| compound | symmetry | system | theory | remark | result |
|---|---|---|---|---|---|
| CuAu-I ordered In₀.₅Ga₀.₅As | - | pair made of an As vacancy and the H interstitial, In and Ga in alternate (001) planes (the real alloy is mostly random), charge 0, atom: Ga with 1 H at 1.57 Å and 3 As at 2.46 Å, 1.6 Å from the defect | r2SCAN ΔSCF | such values missed their lab check, which had only other elements; one k-point can split like atoms by about 0.3 eV | Ga 2p binding energy shift with respect to the pristine bulk -0.38 eV; initial-state Ga 2p binding-energy shift with respect to the pristine crystal -0.40 eV; ΔE_B(Ga 2p) due to final-state effects (vs. the pristine host) 0.02 eV |
| single gas-phase pair of neutral Ne and Ni atoms | - | lowest electronic state found, classical scattering, repulsive part of the potential, Ne projectile on a stationary Ni target, lab-frame energy | scalar-relativistic r2SCAN | not checked against measurements | nuclear stopping cross-section ε_n at an incident energy of 134 eV 128 eV Å²; nuclear stopping cross-section ε_n at an incident energy of 403 eV 218 eV Å²; nuclear stopping cross-section ε_n at an incident energy of 1344 eV 347 eV Å²; nuclear stopping cross-section ε_n at an incident energy of 4031 eV 484 eV Å² |
| amorphous InGaZnO4 of low density (4.75 g/cm³) | - | O atom (bonded to 1 In and 2 Zn; 2.32 Å from the defect) at interstitial H (charge +1; as a hydroxyl; nearest metals Zn at 2.4 Å, Ga at 2.5 Å, Zn at 2.7 Å, Zn at 3.3 Å and Zn at 3.3 Å) | r²SCAN | such values missed their lab check; a learned potential made the glass; includes a lasting rearrangement of the glass | C_Q (e²qQ/h) of ¹⁷O 4.52 MHz; asymmetry parameter η of the electric field gradient tensor 0.24 |
| the sixth transition state in the aqueous cleavage of the Si-N bond of Si(NH2)2F-NHSiH3 (a cluster model of silicon nitride) by H2O2 (keeping its O-O bond) | - | 3 further explicit waters, etchant at 1 mol/L, associative path; at this point: H transfer | B3LYP-D4/C-PCM | - | length of the Si–N bond to the leaving group 1.884 Å; unsigned wavenumber of the imaginary mode 775 cm⁻¹ |
| borophosphosilicate glass (Si₂₈B₆P₄O₇₅, B:P:Si = 3:2:14) | - | one Ar atom | PBE0-D3(BJ) on r2SCAN+rVV10 geometries | not checked against measurements; the glass is a bond-switching model | E_sol (most stable site, vs. free gas, < 0 if bound, median of 5 cells) -0.18 eV |
| Si(100)-(2×1), with one H on each dimer atom, then modified (H replaced by F: 1.7 per nm²) | - | recoil ejection of SiF from the surface, kick along the outward normal to the group SiF as a whole, which has 3 Si-Si bonds to the surface and whose Si lies 1.51 Å below the highest atom, 1.18 nm² cell at 0 K, one trajectory after a recoil of 8.683 eV | r2SCAN molecular dynamics | - | normal translational energy of SiF at t = 8.8 fs 7.70 eV; normal translational energy of SiF at t = 19.3 fs 5.39 eV; normal translational energy of SiF at t = 29.8 fs 3.65 eV; normal translational energy of SiF at t = 44.8 fs 2.59 eV; normal translational energy of SiF at t = 61.3 fs 2.02 eV; normal translational energy of SiF at t = 79.3 fs 1.47 eV |
| gaseous YCl2(NCO) | - | name: dichloro(isocyanato)yttrium | ωB97X-D3(BJ) | - | Hirshfeld atomic charge of Y 0.97 e; Hirshfeld charge q(Cl) per atom -0.30 e; Hirshfeld charge on the isocyanato ligand -0.38 e |
| sapphire (aluminum(III) oxide) | - | Au interstitial, total spin moment of 0 μB in the +1 charge state and 1 μB in the 0 charge state, with a metastable structure in the 0 charge state | DD-r2SCAN + one-dimensional multiphonon theory with HSE06 coupling | one charge is never the lowest (negative U); it has rearranged away from the named sites; from an extrapolated curve; near or past the s-wave limit, so it only shows fast capture; such values missed their lab check badly, and real capture can be far faster | electron capture cross section by direct multiphonon emission at 300 K for the defect in charge state +1 5.4e-12 cm² |
| SiF adsorbed on the (131) surface of C54-phase TiSi₂ with mixed Si/Ti termination (lattice parameters a < b < c) | - | - | RPBE//rev-vdW-DF2 | the same calculation in rev-vdW-DF2 missed its lab check; some starts fell apart, so it may be short-lived | formation energy E_f with respect to gaseous HF, SiH₄ and H₂ -1.52 eV |
| a shorted capacitor of polar (Pca21) Hf0.5Zr0.5O2 (111) between Ir(111) electrodes | - | 6 cation planes thick, ordered alloy, fcc Ir strained to fit the film, abrupt single-domain model, polarization counted from cubic fluorite | PBEsol with a finer k-mesh on r2SCAN+rVV10 geometries | the same calculation in HSE06 missed its lab check | electron barrier Φ_e at the interface with negative bound polarization charge 1.84 eV; n-type Schottky barrier with polarisation pointing towards the interface 1.97 eV; φ_Bp at the interface where P points from the electrode into the film 2.16 eV; Φ_p (P pointing toward the interface) 2.03 eV |
| gas-phase reaction Al(N(CH3)2)Br2 → AlHBr2 + CH3NCH2 | - | - | r2SCAN+rVV10//PBE0-D3(BJ) | not checked against measurements | enthalpy change for the reaction at 298 K 192.1 kJ mol⁻¹ |
| the gas-phase dissociative electron attachment e⁻ + TiCl2(NMe2) → TiCl2 + NMe2⁻ | - | - | B2GP-PLYP-D3(BJ)//ωB97X-D3(BJ) | not checked against measurements | thermochemical reaction threshold ΔE(0 K) 3.07 eV |
| adsorbed MoO₂Cl₂ on a bare β-Mo₂N (001) surface | - | associative (non-dissociative) adsorption at 0.69 nm⁻² | r2SCAN+rVV10 | the surface is metastable, as it has a lower form | shortest interfacial Mo–Mo bond (adsorbate–surface) 2.87 Å; shortest bond length between an Cl atom of the adsorbate and an Mo atom of the surface 2.47 Å; shortest bond length between an O atom of the adsorbate and an Mo atom of the surface 1.97 Å; largest Mo-Cl bond length change, adsorbed minus free molecule 0.272 Å; largest Mo-O bond length change, adsorbed minus free molecule 0.166 Å |
| rock-salt magnesium monoxide | - | oxygen divacancy, charge +1, spin 1/2, about D2h symmetry, nucleus: O with 6 Mg at 2.09 to 2.12 Å, 3.7 Å from the atom with the most spin, mean of 4 alike | HSE06 | - | p contribution to the site's PAW-sphere spin magnetisation 0.003 electrons |
| bare Cu(100) | - | ordered monolayer of the carboxylic acid C12H24O2 (R-COOH → RCOO* + ½ H2, R = undecyl), 5.26 molecules per nm², 2 per cell | BEEF-vdW on rev-vdW-DF2 geometries | this kind of calculation missed its lab check; such changes were mostly too negative | WF shift vs. uncoated substrate -0.72 eV |
| gallium monoarsenide (GaAs) | P6₃mc, No. 186 | (0001) ESF, image separation of 56 Å | HSE06 on r2SCAN geometries | a shift away from the gap comes only from the repetition; may be wrong, to judge by measurements | calculated bandgap narrowing 0.004 eV; VBM shift relative to the perfect crystal -0.011 eV; conduction band offset relative to the perfect crystal (positive upward) -0.015 eV |
| LuRhSn | P6̄2m, No. 189 | DFT-r2SCAN optimised crystal structure | LAK | - | ballistic conductance per unit area across the (0001) plane 0.479 ×10¹⁵ S/m²; ballistic conductance per unit area across the (101̄0) plane 0.366 ×10¹⁵ S/m²; ballistic conductance per unit area across the (112̄0) plane 0.366 ×10¹⁵ S/m²; ballistic conductance per unit area across the (101̄1) plane 0.480 ×10¹⁵ S/m² |
| Ge(111) surface with each topmost Ge atom bonded to one H atom | - | etch step (*Ge)SiHF2 + HF(g) → *GeH + SiHF3(g) (HF breaking the last Si-Ge back bond), supercell cross-section 1.25 nm² | r2SCAN+rVV10 | not checked against measurements | reactant adsorption energy (negative if bound) -0.27 eV; energy of the separated products relative to the separated reactants -1.30 eV; adsorbed product complex energy with respect to the isolated reactants -1.47 eV; energy required to desorb the volatile reaction product 0.17 eV |
| amorphous SiOₓ with x = 1.5 (modelled as Si44O66) | - | reaction Si-O + H2O → Si-OH + H-O of one molecule with one Si-O bond, at one 1.65 Å bond picked for a low transition state, with the attacked Si bonded to 3 O and 1 Si, and the leaving O to 2 Si at an angle of 121° to the bond | transition-state theory on r2SCAN+rVV10 | not checked against measurements; the glass is a bond-switching model; the highest of 2 saddles; no tunnelling or back reaction | log10 of the attempt frequency in s⁻¹ at 25 °C, including the zero-point energy factor 13.8; intrinsic rate constant at 400 °C with the molecule in place at the bond (log10 of the value in s⁻¹) 4.4; log10(r/s⁻¹) for the per-bond rate r at 400 °C and an equilibrium gas pressure of 1 bar 0.5; log10 of the attempt frequency in s⁻¹ at 400 °C, including the zero-point energy factor 12.9; intrinsic rate constant at 900 °C with the molecule in place at the bond (log10 of the value in s⁻¹) 7.7; log10(r/s⁻¹) for the per-bond rate r at 900 °C and an equilibrium gas pressure of 1 bar 2.5 |
| amorphous SiO2 with 4.1 OH per nm² | - | ethanol adsorbed, 1.45 nm² cell | r2SCAN+rVV10 | not checked against measurements; one patch of a glass that a learned potential made; the slab has a lower form | molecular E_ads, negative for exothermic adsorption -1.00 eV |
| amorphous Si3N4 | - | reaction Si-N + NH3 → Si-NH2 + H-N of one molecule with one Si-N bond, at one 1.84 Å bond picked as typical, with the attacked Si bonded to 4 N, and the leaving N to 3 Si at angles of 102° and 118° to the bond | PBE0-D3(BJ) on r2SCAN+rVV10 geometries | the same calculation in r2SCAN+rVV10 missed its lab check on reaction energies; a learned potential made the glass; other bonds change too | reaction energy ΔE referenced to the isolated molecule and the bare glass, negative if favorable 1.09 eV |
| intermediate of the gas-phase silylation Ir(acac)(CO)2 + SiHCl3 → Ir(SiCl3)(CO)2 + Hacac | - | singlet, whose only reacting bonds are the old Ir-O and the new Ir-Si; Hacac: acetylacetone (enol), acac: acetylacetonate | PBE0-D3(BJ)//ωB97X-D3(BJ) | not checked against measurements | enthalpy change from the free reactants at 298 K -54.6 kJ mol⁻¹ |
| N on O's site in amorphous In-Ga-Zn oxide (In:Ga:Zn = 3:1:1) | - | at an O site originally bonded to Ga at 1.86 Å, Zn at 2.06 Å, In at 2.34 Å, In at 2.48 Å, Fermi level at the conduction band minimum, against ½N2 and ½O2 | HSE06 | a learned potential made the glass; not checked against measurements, and a related check on crystals missed; one site in one model | ΔE_f (charge +1) 4.68 eV; ΔE_f (charge -1) 4.09 eV |
| gaseous ScCl2I | - | - | PBE0-D3(BJ) | - | central-atom-to-ligand Sc-Cl distance 2.264 Å; central-atom-to-ligand Sc-I distance 2.646 Å; IAO atomic charge at the Sc center 1.25 e; atoms-in-molecules (AIM) charge of the central Sc atom 1.95 e |
| sp²-bonded amorphous BN | - | one Xe atom, bottleneck of one cell, ring atoms: 9 B and 9 N, center to nearest atom of unperturbed glass: 1.52 Å, shortest contact: 2.63 Å for Xe–B | r2SCAN+rVV10 | not checked against measurements; the glass is a bond-switching model; bonds of the glass change | bottleneck energy of the easiest permeation path through the glass, relative to the permeant in vacuum 4.78 eV; E_TS − E_min for diffusion (TS: highest point of the easiest path through the glass, min: lowest-energy site) 4.93 eV; zero-point energy correction to the permeation barrier 0.02 eV |
| [Ru(OH)(H₂O)₅]²⁺ complex in water | - | spin-1/2 octahedral complex | B3LYP-D4/C-PCM with no outer waters | - | O–H bond length for the most positively charged H 0.974 Å; vibrational zero-point energy 374.0 kJ mol⁻¹; ruthenium coordination number (CN) 6 |
| amorphous InGaZnO_x (In/Ga/Zn molar ratio 1/1/4) | - | O atom (neighbours Ga at 1.91 Å (which has 4 O), Zn at 1.93 Å (4 O), Zn at 1.95 Å (4 O), Zn at 2.00 Å (3 O)), defect-free quenched configuration #1, spectral broadening 1 eV, measured ZnO peak used as the energy calibration standard | LAK with a full core hole on r2SCAN geometries | such values missed their lab check; a learned potential made the glass | E_onset (O K-edge, σ = 0.25 Mb) 532.83 eV; intensity-weighted mean energy of the O K-edge absorption (528–548 eV) 538.76 eV; position of the 1st of 4 absorption peaks at the O K edge 534.9 eV; energy of the 2nd of 4 maxima in the oxygen K-edge X-ray absorption spectrum 537.1 eV; energy of the 3rd of 4 absorption maxima at the oxygen K edge 538.6 eV; energy of the 4th of 4 peaks in the oxygen K-edge X-ray absorption spectrum 545.2 eV |
| W(110) (clean surface) | - | Mo(CO)6 adsorbed on a full inhibitor layer of thiophene (bound by thiophene → C4H4S*; 2.7 per nm²), less one molecule per cell,, simulation cell cross-section 1.48 nm² | r2SCAN+rVV10 | - | shortest O–W distance between the molecule and the surface (O in the molecule, W in the surface) 3.12 Å; z(Mo, precursor) − z(top heavy atom, undisturbed layer) 3.0 Å; Bader net charge of the adsorbate -0.09 e |
| La on the Ga site at the 180° domain boundary on the (101̄0) plane in wurtzite GaN | - | inversion domain boundary of zigzag IDB* type, charge state 0, wall area per defect 99 Å² | LDA on r2SCAN+rVV10 geometries | not checked against measurements | defect-to-DW binding energy (positive means attraction) 0.178 eV; absolute value of the defect energy difference between the two domains 0.000 eV |
| ordered Hf₀.₅Zr₀.₅O₂ | P1̄, No. 2 | Ta atom occupying a Zr lattice site, atomically ordered alloy | r²SCAN | - | d_min(Ta–O), q = 0 2.02 Å; Δr(Ta) from the lattice site, q = 0 0.03 Å; d_min(Ta–O), q = -1 2.09 Å; Δr(Ta) from the lattice site, q = -1 0.06 Å |
| zircon-type ZrSiO₄ | - | Si vacancy, charge -3, spin 1/2, about Cs symmetry, nucleus: Zr with 8 O at 1.91 to 2.37 Å, 4.52 Å from the atom with the most spin | PBEsol on HSE06 geometries | this charge is never the stable one | net spin within the atom's Voronoi cell 0.003 electrons |
| wurtzite gallium mononitride | - | Na atom occupying a Ga lattice site, minimum-energy configuration at every charge state | r²SCAN | not checked against measurements | minimum principal component of the elastic dipole tensor, charge state -2, Fermi level at the valence band maximum (positive for expansion) 8.8 eV; intermediate principal value of the elastic dipole tensor (positive = expansive) for charge state -2, Fermi level at the VBM 8.8 eV; maximum eigenvalue of the elastic dipole tensor P_ij for q = -2 and E_F = E_VBM (positive = expansive) 12.1 eV |